First-principles data

Q: What does r2SCAN give for hexagonal Bi3La5 (space group P6_3/mcm)?
A: The density is 7.92 g/cm³, the energy above competing phases is 18 meV/atom, the cohesive energy is 4.31 eV/atom and the states at Fermi level is 0.72 per eV per atom.

Task: estimate the r2SCAN result for monoclinic RhMnSr2O6 (space group P2_1/c).
Answer: density 6.17 g/cm³, energy above competing phases 46 meV/atom, cohesive energy 5.13 eV/atom and states at Fermi level 0.32 per eV per atom

Task: estimate the r2SCAN result for orthorhombic Mn3Tl2Se4 (space group Ibam).
Answer: density 6.10 g/cm³, energy above competing phases 50 meV/atom and cohesive energy 3.41 eV/atom

Task: estimate the r2SCAN result for monoclinic IrInS3 (space group P2_1/c).
Answer: density 7.20 g/cm³, energy above competing phases 78 meV/atom and cohesive energy 4.24 eV/atom

Q: What does r²SCAN+rVV10 give for tetragonal SrCs2I2Cl2 (space group I4/mmm)?
A: The density is 3.73 g/cm³, the energy above competing phases is 22 meV/atom and the cohesive energy is 3.55 eV/atom.

Task: estimate the PBE result for monoclinic Si (space group Pm).
Answer: density 2.32 g/cm³, energy above competing phases 93 meV/atom, cohesive energy 4.46 eV/atom and states at Fermi level 0.12 per eV per atom
When Si (Fd-3m) is measured, the cohesive energy is 450 kJ/mol (heat of vaporisation). When Si (cubic, Fd-3m) is measured, the density is 2.33 g/cm³ (298 K).

Q: What does r²SCAN+U give for CoBr2 (space group I-42d)?
A: The density is 3.95 g/cm³ and the energy above competing phases is 23 meV/atom.
When CoBr2 (hexagonal, P-3m1) is measured, the density is 4.91 g/cm³ (298 K).

Q: What does r2SCAN give for rhombohedral Sc4Ba3O9 (space group R-3m)?
A: The density is 5.31 g/cm³, the energy above competing phases is -14 meV/atom and the cohesive energy is 6.50 eV/atom.

Task: estimate the r²SCAN+rVV10 result for triclinic Pt2PdI6 (space group P-1).
Answer: density 7.20 g/cm³ and cohesive energy 2.99 eV/atom

Task: estimate the r2SCAN result for monoclinic OsAlCaO5 (space group C2/c).
Answer: density 5.79 g/cm³, energy above competing phases 11 meV/atom and cohesive energy 5.91 eV/atom

Q: What does PBE give for monoclinic Ta2Lu4O11 (space group Cm)?
A: The density is 9.75 g/cm³, the energy above competing phases is 39 meV/atom and the cohesive energy is 7.23 eV/atom.

Q: What does r²SCAN+U give for rhombohedral FeCoLaSrO6 (space group R3)?
A: The density is 6.37 g/cm³ and the energy above competing phases is 1 meV/atom.

Task: estimate the r²SCAN+rVV10 result for RbSmTe2 (space group R-3m).
Answer: density 5.34 g/cm³ and energy above competing phases -149 meV/atom

Q: What does r²SCAN+rVV10 give for tetragonal ZnNa2Cl4 (space group I-42m)?
A: The density is 2.10 g/cm³, the energy above competing phases is 78 meV/atom and the cohesive energy is 3.08 eV/atom.

Task: estimate the r2SCAN result for monoclinic NiNa3O3 (space group Cc).
Answer: density 3.09 g/cm³, energy above competing phases 51 meV/atom and cohesive energy 3.69 eV/atom

Task: estimate the PBE result for orthorhombic Gd5Si2Sb2 (space group Cmce).
Answer: density 7.51 g/cm³, energy above competing phases -14 meV/atom, cohesive energy 4.60 eV/atom and states at Fermi level 0.77 per eV per atom